Simulation summary

rev-vdW-DF2 + harmonic transition-state theory gives outward H diffusion at Cu(100) (1.7 H atoms/nm², from its most stable site 2.15 to 4.3 Å deep to that up to 2.15 Å deep, no tunneling) a log₁₀ rate constant (s⁻¹) at 200 °C of 8.2, a log₁₀ rate constant (s⁻¹) at 300 °C of 9.0 and a log₁₀ rate constant (s⁻¹) at 400 °C of 9.6.